Calculated properties

gaseous Zr(SiMe3)Cl3, name: trichloro(trimethylsilyl)zirconium / ωB97X-D3(BJ) / Zr-Si distance: 2.670 Å / Zr-Cl distance (center to ligand): 2.326 Å / Cl-Zr-Cl angle: 117 degrees / Cl-Zr-Si angle: 100 degrees
gaseous Zr(SiH3)(OMe)3⁻, doublet, anion of: trimethoxo(silyl)zirconium / ωB97X-D3(BJ) / Zr-Si distance: 2.780 Å / Zr-O distance (center to ligand): 2.000 Å / smallest O-Zr-O angle: 105 degrees / largest O-Zr-O angle: 139 degrees / smallest O-Zr-Si angle: 88 degrees / largest O-Zr-Si angle: 138 degrees
gaseous Zr(SiH3)4, name: tetrakis(silyl)zirconium / ωB97X-D3(BJ) / Zr-Si distance (center to ligand): 2.712 Å / smallest Si-Zr-Si angle: 109 degrees / largest Si-Zr-Si angle: 110 degrees